Calculated properties

OSG network (SiCOH) of composition Si<sub>30</sub>C<sub>10</sub>O<sub>55</sub>H<sub>30</sub> with a third as many CH3 groups as silicon atoms, one He atom | transition-state theory on PBE0-D3(BJ) on r2SCAN+rVV10 geometries (remark: not checked against measurements; the glass is a bond-switching model; uncertain by an order of magnitude or more; a real film may be far more permeable; in some cells the top is approximate, as no saddle converged, or what the saddle joins is unconfirmed) | log10 of the permeability in mol/(m s Pa) (dilute gas, 25 °C, median over 5 cells): -14.9 | log10 of the permeability in mol/(m s Pa) (dilute gas, 200 °C, median over 5 cells): -14.1 | log10 of the permeability in mol/(m s Pa) (dilute gas, 400 °C, median over 5 cells): -13.6
amorphous hydrogenated silicon carbonitride (a-SiCN:H) containing 21 at.% hydrogen (Si<sub>46</sub>N<sub>32</sub>C<sub>26</sub>H<sub>28</sub> model), one Ar atom, at the limiting constriction of one cell, ringed by 8 Si, 4 C and 4 N atoms, centre 1.57 Å from the nearest atom of the unperturbed matrix, nearest contact Ar–H at 2.12 Å | transition-state theory on r2SCAN+rVV10 (remark: not checked against measurements; the glass is a bond-switching model; uncertain by an order of magnitude or more; a real film may be far more permeable) | log10 of the permeability in mol/(m s Pa) (that cell's, dilute gas, 25 °C): -48.1 | log10 of the permeability in mol/(m s Pa) (that cell's, dilute gas, 200 °C): -35.6 | log10 of the permeability in mol/(m s Pa) (that cell's, dilute gas, 400 °C): -29.2
amorphous SiO2, one Xe atom, at one cell's bottleneck, in a ring of 7 Si and 7 O atoms, centred 2.19 Å from the nearest atom of the undisturbed glass, closest contact Xe to O 2.71 Å | transition-state theory on r2SCAN+rVV10 (remark: not checked against measurements; a learned potential made the glass; uncertain by an order of magnitude or more; a real film may be far more permeable) | log10 of the permeability in mol/(m s Pa) (that cell's, dilute gas, 25 °C): -59.7 | log10 of the permeability in mol/(m s Pa) (that cell's, dilute gas, 200 °C): -43.0 | log10 of the permeability in mol/(m s Pa) (that cell's, dilute gas, 400 °C): -34.6 | log10 of the permeability in mol/(m s Pa) (that cell's, dilute gas, 900 °C): -26.0
fluorine-doped silicate glass (SiOF) with 7 at% F (Si<sub>36</sub>F<sub>8</sub>O<sub>68</sub> supercell), one Ne atom, single-cell bottleneck in a ring containing 8 silicon and 8 oxygen atoms, center-to-nearest-atom distance 2.38 Å in the pristine glass, closest approach 2.58 Å between Ne and O | transition-state theory on r2SCAN+rVV10 (remark: not checked against measurements; the glass is a bond-switching model; uncertain by an order of magnitude or more; a real film may be far more permeable) | log10 of the permeability in mol/(m s Pa) (that cell's, dilute gas, 25 °C): -14.5 | log10 of the permeability in mol/(m s Pa) (that cell's, dilute gas, 200 °C): -14.1 | log10 of the permeability in mol/(m s Pa) (that cell's, dilute gas, 400 °C): -13.9 | log10 of the permeability in mol/(m s Pa) (that cell's, dilute gas, 900 °C): -13.6
GeS<sub>2</sub> in the amorphous state, one Ar atom, single-cell bottleneck in a ring containing 9 germanium and 9 sulfur atoms, center-to-nearest-atom distance 2.43 Å in the pristine glass, closest approach 3.12 Å between Ar and S | transition-state theory on r2SCAN+rVV10 (remark: not checked against measurements; a learned potential made the glass; the top is approximate, as no saddle converged; uncertain by an order of magnitude or more; a real film may be far more permeable) | log10 of the permeability in mol/(m s Pa) (that cell's, dilute gas, 25 °C): -19.4 | log10 of the permeability in mol/(m s Pa) (that cell's, dilute gas, 200 °C): -17.2 | log10 of the permeability in mol/(m s Pa) (that cell's, dilute gas, 400 °C): -16.1
phosphorus-doped oxide (PSG) with 1 P per 8 Si (Si<sub>32</sub>P<sub>4</sub>O<sub>74</sub> cell), one Kr atom | transition-state theory on rev-vdW-DF2 on r2SCAN+rVV10 geometries (remark: not checked against measurements; the glass is a bond-switching model; uncertain by an order of magnitude or more; a real film may be far more permeable; in some cells the gas only turns or shifts at the saddle, or counted from a lower form of the glass) | log10 of the permeability in mol/(m s Pa) (dilute gas, 25 °C, median over 5 cells): -41.4 | log10 of the permeability in mol/(m s Pa) (dilute gas, 200 °C, median over 5 cells): -31.4 | log10 of the permeability in mol/(m s Pa) (dilute gas, 400 °C, median over 5 cells): -26.3 | log10 of the permeability in mol/(m s Pa) (dilute gas, 900 °C, median over 5 cells): -21.1
SiOCN (amorphous, 11 at% H, model formula Si<sub>40</sub>O<sub>40</sub>N<sub>18</sub>C<sub>10</sub>H<sub>14</sub>), one CH4 molecule | transition-state theory on PBE0-D3(BJ) on r2SCAN+rVV10 geometries (remark: not checked against measurements; the glass is a bond-switching model; may hold only below about 10^5 Pa; uncertain by an order of magnitude or more; a real film may be far more permeable) | log10 of the permeability in mol/(m s Pa) (dilute gas, 25 °C, median over 5 cells): -36.2
amorphous SiOₓ with x = 1.5 (modelled as Si44O66), one H2O molecule | transition-state theory on r2SCAN on r2SCAN+rVV10 geometries (remark: not checked against measurements; the glass is a bond-switching model; uncertain by an order of magnitude or more; a real film may be far more permeable) | log10 of the permeability in mol/(m s Pa) (dilute gas, 200 °C, median over 5 cells): -21.4 | log10 of the permeability in mol/(m s Pa) (dilute gas, 400 °C, median over 5 cells): -19.8 | log10 of the permeability in mol/(m s Pa) (dilute gas, 900 °C, median over 5 cells): -18.0
Si<sub>2</sub>N<sub>2</sub>O in the amorphous state, one triplet O2 molecule, bottleneck in one amorphous cell, ringed by 5 Si, 4 N and 1 O atoms, centred 1.9 Å from the closest atom of the unperturbed matrix, shortest contact d(O–O) = 2.20 Å | transition-state theory on r2SCAN+rVV10 (remark: not checked against measurements; a learned potential made the glass; the search can miss sites where the gas takes an electron or reacts; for the intact gas, which may also react with the glass; the gas is partly an ion, which semilocal DFT favours; uncertain by an order of magnitude or more; a real film may be far more permeable) | log10 of the permeability in mol/(m s Pa) (that cell's, dilute gas, 25 °C): -78.1 | log10 of the permeability in mol/(m s Pa) (that cell's, dilute gas, 200 °C): -55.1 | log10 of the permeability in mol/(m s Pa) (that cell's, dilute gas, 400 °C): -43.4 | log10 of the permeability in mol/(m s Pa) (that cell's, dilute gas, 900 °C): -31.5
Si<sub>44</sub>N<sub>62</sub>H<sub>26</sub> supercell representing amorphous SiN:H with 20 at% H, one H2O molecule, in the limiting constriction of one cell, whose centre lies 0.76 Å from the nearest atom of the undistorted network, shortest contact 1.76 Å for H···H | transition-state theory on r2SCAN+rVV10 (remark: not checked against measurements; the glass is a bond-switching model; for the intact gas, which may also react with the glass; the gas reacts beyond the saddle; uncertain by an order of magnitude or more; a real film may be far more permeable) | log10 of the permeability in mol/(m s Pa) (that cell's, dilute gas, 200 °C): -45.1 | log10 of the permeability in mol/(m s Pa) (that cell's, dilute gas, 400 °C): -36.4
Si<sub>4</sub>O<sub>5</sub>N<sub>2</sub> in the amorphous state, one HF molecule | transition-state theory on PBE0-D3(BJ) on r2SCAN+rVV10 geometries (remark: not checked against measurements; a learned potential made the glass; may hold only below about 10^3 Pa; for the intact gas, which may also react with the glass; uncertain by an order of magnitude or more; a real film may be far more permeable; in some cells the gas reacts beyond the saddle, or one of the path's saddles is unconfirmed, so the barrier may be too low, or the top is approximate, as no saddle converged) | log10 of the permeability in mol/(m s Pa) (dilute gas, 25 °C, median over 5 cells): -26.1
TiO<sub>2</sub> in the amorphous state, one He atom | transition-state theory on rev-vdW-DF2 on r2SCAN+rVV10 geometries (remark: not checked against measurements; a learned potential made the glass; uncertain by an order of magnitude or more; a real film may be far more permeable; in some cells what the saddle joins is unconfirmed, or the barrier is only a lower bound for its path) | log10 of the permeability in mol/(m s Pa) (dilute gas, 25 °C, median over 5 cells): -36.6 | log10 of the permeability in mol/(m s Pa) (dilute gas, 200 °C, median over 5 cells): -28.0 | log10 of the permeability in mol/(m s Pa) (dilute gas, 400 °C, median over 5 cells): -23.6
amorphous InGaZnO4, one H2 molecule | transition-state theory on PBE0-D3(BJ) on r2SCAN+rVV10 geometries (remark: not checked against measurements; a learned potential made the glass; for the intact gas, which may also react with the glass; uncertain by an order of magnitude or more; a real film may be far more permeable; in some cells a lower path may be missing, or the gas reacts beyond the saddle) | log10 of the permeability in mol/(m s Pa) (dilute gas, 25 °C, median over 5 cells): -44.9 | log10 of the permeability in mol/(m s Pa) (dilute gas, 200 °C, median over 5 cells): -33.4 | log10 of the permeability in mol/(m s Pa) (dilute gas, 400 °C, median over 5 cells): -27.6
amorphous Si<sub>42</sub>C<sub>10</sub>O<sub>64</sub> cell representing H-free SiOC with 9 at.% C, one Xe atom, single-cell bottleneck in a ring containing 9 silicon and 9 oxygen atoms, center-to-nearest-atom distance 2.46 Å in the pristine glass, closest approach 2.73 Å between Xe and O | transition-state theory on r2SCAN+rVV10 (remark: not checked against measurements; the glass is a bond-switching model; uncertain by an order of magnitude or more; a real film may be far more permeable) | log10 of the permeability in mol/(m s Pa) (that cell's, dilute gas, 200 °C): -30.8 | log10 of the permeability in mol/(m s Pa) (that cell's, dilute gas, 400 °C): -25.9 | log10 of the permeability in mol/(m s Pa) (that cell's, dilute gas, 900 °C): -21.0
SiBCN (amorphous, 8 at% H, model formula Si<sub>28</sub>B<sub>24</sub>N<sub>54</sub>C<sub>8</sub>H<sub>10</sub>), one H2O molecule, migration bottleneck in a single cell, within a ring of 3 Si, 4 B, 1 C and 6 N, nearest atom of the unperturbed glass 1.63 Å from the center, H–N the shortest contact at 1.64 Å | transition-state theory on r2SCAN+rVV10 (remark: not checked against measurements; the glass is a bond-switching model; may hold only below about 10^-3 Pa; for the intact gas, which may also react with the glass; uncertain by an order of magnitude or more; a real film may be far more permeable) | log10 of the permeability in mol/(m s Pa) (that cell's, dilute gas, 25 °C): -31.0
hydrogenated amorphous carbon with 36 atomic percent hydrogen (simulated as C<sub>96</sub>H<sub>54</sub>), one HF molecule | transition-state theory on r2SCAN on r2SCAN+rVV10 geometries (remark: not checked against measurements; the glass is a bond-switching model; may hold only below about 10^2 Pa; uncertain by an order of magnitude or more; a real film may be far more permeable) | log10 of the permeability in mol/(m s Pa) (dilute gas, 25 °C, median over 5 cells): -29.2
organosilicate glass (SiCOH) with CH3/Si = 1 (Si<sub>22</sub>C<sub>22</sub>O<sub>33</sub>H<sub>66</sub> model), one N2 molecule | transition-state theory on PBE0-D3(BJ) on r2SCAN+rVV10 geometries (remark: not checked against measurements; the glass is a bond-switching model; uncertain by an order of magnitude or more; a real film may be far more permeable; in some cells what the saddle joins is unconfirmed, or a lower path may be missing, or the top is approximate, as no saddle converged, or the gas only turns or shifts at the saddle, or one of the path's saddles is unconfirmed, so the barrier may be too low) | log10 of the permeability in mol/(m s Pa) (dilute gas, 25 °C, median over 5 cells): -19.5 | log10 of the permeability in mol/(m s Pa) (dilute gas, 200 °C, median over 5 cells): -17.6 | log10 of the permeability in mol/(m s Pa) (dilute gas, 400 °C, median over 5 cells): -16.6
amorphous SiC:H dielectric whose H atomic fraction is 42% (represented by Si<sub>40</sub>C<sub>44</sub>H<sub>60</sub>), one HF molecule | transition-state theory on rev-vdW-DF2 on r2SCAN+rVV10 geometries (remark: not checked against measurements; the glass is a bond-switching model; may hold only below about 10^4 Pa; uncertain by an order of magnitude or more; a real film may be far more permeable) | log10 of the permeability in mol/(m s Pa) (dilute gas, 25 °C, median over 5 cells): -29.3
ZrO<sub>2</sub> in the amorphous state, one Ne atom, single-cell bottleneck in a ring containing 4 zirconium and 4 oxygen atoms, center-to-nearest-atom distance 1.53 Å in the pristine glass, closest approach 2.11 Å between Ne and O | transition-state theory on r2SCAN+rVV10 (remark: not checked against measurements; a learned potential made the glass; uncertain by an order of magnitude or more; a real film may be far more permeable) | log10 of the permeability in mol/(m s Pa) (that cell's, dilute gas, 25 °C): -64.7 | log10 of the permeability in mol/(m s Pa) (that cell's, dilute gas, 200 °C): -45.9 | log10 of the permeability in mol/(m s Pa) (that cell's, dilute gas, 400 °C): -36.4
amorphous organosilicate dielectric (SiCOH) with a CH<sub>2</sub> bridge fraction of 0.25 (model composition Si<sub>32</sub>C<sub>16</sub>O<sub>48</sub>H<sub>32</sub>), one CO2 molecule, passing through one cell's bottleneck ring (8 Si, 8 O), centered 2.13 Å from the nearest glass atom before insertion, nearest contact O···H = 2.10 Å | transition-state theory on r2SCAN+rVV10 (remark: not checked against measurements; the glass is a bond-switching model; uncertain by an order of magnitude or more; a real film may be far more permeable) | log10 of the permeability in mol/(m s Pa) (that cell's, dilute gas, 200 °C): -16.6 | log10 of the permeability in mol/(m s Pa) (that cell's, dilute gas, 400 °C): -16.1
HfAl<sub>2</sub>O<sub>5</sub> in the amorphous state, one He atom | transition-state theory on r2SCAN on r2SCAN+rVV10 geometries (remark: not checked against measurements; a learned potential made the glass; uncertain by an order of magnitude or more; a real film may be far more permeable) | log10 of the permeability in mol/(m s Pa) (dilute gas, 25 °C, median over 5 cells): -42.6 | log10 of the permeability in mol/(m s Pa) (dilute gas, 200 °C, median over 5 cells): -31.8 | log10 of the permeability in mol/(m s Pa) (dilute gas, 400 °C, median over 5 cells): -26.4
hydrogenated amorphous silicon, with 10% H (modelled as H12Si108), one NH3 molecule | transition-state theory on PBE0-D3(BJ) on r2SCAN+rVV10 geometries (remark: not checked against measurements; a learned potential made the glass; for the intact gas, which may also react with the glass; uncertain by an order of magnitude or more; a real film may be far more permeable; in some cells the gas only turns or shifts at the saddle, or the barrier is only a lower bound for its path, or a lower path may be missing, or the top is approximate, as no saddle converged, or what the saddle joins is unconfirmed, or another electronic state may be lower) | log10 of the permeability in mol/(m s Pa) (dilute gas, 200 °C, median over 5 cells): -43.6 | log10 of the permeability in mol/(m s Pa) (dilute gas, 400 °C, median over 5 cells): -35.3
B/P co-doped amorphous silica (3 B and 2 P per 14 Si, Si<sub>28</sub>B<sub>6</sub>P<sub>4</sub>O<sub>75</sub> supercell), one NH3 molecule, at the bottleneck of one simulation cell, within a ring of 9 Si, 1 P and 10 O, centered 2.12 Å from the nearest atom of the unperturbed glass, shortest contact H···O 1.93 Å | transition-state theory on r2SCAN+rVV10 (remark: not checked against measurements; the glass is a bond-switching model; a lower path may be missing; uncertain by an order of magnitude or more; a real film may be far more permeable) | log10 of the permeability in mol/(m s Pa) (that cell's, dilute gas, 200 °C): -22.7 | log10 of the permeability in mol/(m s Pa) (that cell's, dilute gas, 400 °C): -20.6 | log10 of the permeability in mol/(m s Pa) (that cell's, dilute gas, 900 °C): -18.3
carbon-doped oxide (SiCOH) with two CH3 for every three Si (amorphous Si<sub>27</sub>C<sub>18</sub>O<sub>45</sub>H<sub>54</sub> model), one HF molecule, single-cell bottleneck, center-to-nearest-atom distance 1.49 Å in the pristine glass, closest approach 1.56 Å between H and O | transition-state theory on r2SCAN+rVV10 (remark: not checked against measurements; the glass is a bond-switching model; may hold only below about 10^3 Pa; what the saddle joins is unconfirmed; a lower path may be missing; the top is approximate, as no saddle converged; uncertain by an order of magnitude or more; a real film may be far more permeable) | log10 of the permeability in mol/(m s Pa) (that cell's, dilute gas, 25 °C): -14.2
amorphous hydrogenated silicon carbonitride (a-SiCN:H) containing 39 at.% hydrogen (Si<sub>36</sub>N<sub>22</sub>C<sub>28</sub>H<sub>54</sub> model), one triplet O2 molecule, at the limiting constriction of one cell, ringed by 13 Si, 10 C and 3 N atoms, centre 1.84 Å from the nearest atom of the unperturbed matrix, nearest contact O–H at 2.18 Å | transition-state theory on r2SCAN+rVV10 (remark: not checked against measurements; the glass is a bond-switching model; the search can miss sites where the gas takes an electron or reacts; uncertain by an order of magnitude or more; a real film may be far more permeable) | log10 of the permeability in mol/(m s Pa) (that cell's, dilute gas, 25 °C): -20.0 | log10 of the permeability in mol/(m s Pa) (that cell's, dilute gas, 200 °C): -18.1 | log10 of the permeability in mol/(m s Pa) (that cell's, dilute gas, 400 °C): -17.1
Al<sub>2</sub>SiO<sub>5</sub> in the amorphous state, one triplet O2 molecule, bottleneck in one amorphous cell, ringed by 3 Al, 4 Si and 7 O atoms, centred 1.56 Å from the closest atom of the unperturbed matrix, shortest contact d(O–O) = 2.28 Å | transition-state theory on r2SCAN+rVV10 (remark: not checked against measurements; a learned potential made the glass; bonds of the glass change; the search can miss sites where the gas takes an electron or reacts; uncertain by an order of magnitude or more; a real film may be far more permeable) | log10 of the permeability in mol/(m s Pa) (that cell's, dilute gas, 25 °C): -58.2 | log10 of the permeability in mol/(m s Pa) (that cell's, dilute gas, 200 °C): -42.4 | log10 of the permeability in mol/(m s Pa) (that cell's, dilute gas, 400 °C): -34.4 | log10 of the permeability in mol/(m s Pa) (that cell's, dilute gas, 900 °C): -26.2
Al<sub>2</sub>O<sub>3</sub> in the amorphous state, one Kr atom | transition-state theory on r2SCAN on r2SCAN+rVV10 geometries (remark: not checked against measurements; a learned potential made the glass; uncertain by an order of magnitude or more; a real film may be far more permeable; in some cells the gas only turns or shifts at the saddle, or one of the path's saddles is unconfirmed, so the barrier may be too low, or a lower path may be missing, or the top is approximate, as no saddle converged) | log10 of the permeability in mol/(m s Pa) (dilute gas, 25 °C, median over 5 cells): -129.6 | log10 of the permeability in mol/(m s Pa) (dilute gas, 200 °C, median over 5 cells): -87.0 | log10 of the permeability in mol/(m s Pa) (dilute gas, 400 °C, median over 5 cells): -65.3
amorphous HfSiO4, one triplet O2 molecule, at one cell's bottleneck, in a ring of 2 Hf, 6 Si and 8 O atoms, centred 1.45 Å from the nearest atom of the undisturbed glass, closest contact O to O 2.42 Å | transition-state theory on r2SCAN+rVV10 (remark: not checked against measurements; a learned potential made the glass; bonds of the glass change; the search can miss sites where the gas takes an electron or reacts; uncertain by an order of magnitude or more; a real film may be far more permeable) | log10 of the permeability in mol/(m s Pa) (that cell's, dilute gas, 25 °C): -28.3 | log10 of the permeability in mol/(m s Pa) (that cell's, dilute gas, 200 °C): -23.4 | log10 of the permeability in mol/(m s Pa) (that cell's, dilute gas, 400 °C): -20.8 | log10 of the permeability in mol/(m s Pa) (that cell's, dilute gas, 900 °C): -18.1